DFT results

DFT-r2SCAN predicts that the GaO₃V (101̄0) surface (space group P6₃/mmc, hexagonal) (8.2 Å film) has a magnetization M of 0.40 μB per atom.